When an ordered monolayer of the amine C12H27N (R-NH2 → RNH2*, R = dodecyl) on (111) face of bare gold (3.92 molecules/nm², 2 per cell) is calculated with rev-vdW-DF2 (remark: this kind of calculation missed its lab check; such tilts were far too large; without the herringbone reconstruction), the average tail tilt angle from the surface normal is 49 °.

We ran rev-vdW-DF2 on an ordered monolayer of the phosphonic acid C18H39O3P (R-PO(OH)2 → RPO3H* + ½ H2, R = octadecyl) on bare tetragonal W2N(001), of the β-Mo2N type (3.64 molecules per nm², 2 per cell) (remark: this kind of calculation missed its lab check; such tilts were far too large) and found that its average tail tilt angle from the surface normal is 52.5 °.

When an ordered monolayer of the sulfonic acid C10H5F17O3S (R-SO3H → RSO3* + H*, R = 1H,1H,2H,2H-perfluorodecyl, H* on a surface anion) on clean rutile GeO2 (110) surface (2.24 molecules/nm², 2 per cell) is calculated with rev-vdW-DF2 (remark: this kind of calculation missed its lab check; sensitive to the slab's thickness; such tilts were far too large), the average tail tilt angle from the surface normal is 53 °.

We ran rev-vdW-DF2 on an ordered monolayer of the carboxylic acid C9H18O2 (R-COOH → RCOO* + H*, R = octyl, H* on a surface anion) on clean rutile SnO2 (110) surface (3.11 molecules/nm², 2 per cell) (remark: this kind of calculation missed its lab check; sensitive to the slab's thickness; such tilts were far too large) and found that its average tail tilt angle from the surface normal is 56 °.

When an ordered monolayer of the aminosilane C8H21NSi (O-H* + R-SiMe2(NMe2) → O-SiMe2R* + HNMe2, R = butyl) on α-Al2O3(1-102), hydroxylated with 4.1 singly coordinated (terminal) OH and 4.1 bridging OH per nm² (2.74 molecules/nm², 2 per cell) is calculated with rev-vdW-DF2 (remark: this kind of calculation missed its lab check; such tilts were far too large), the average tail tilt angle from the surface normal is 30 °.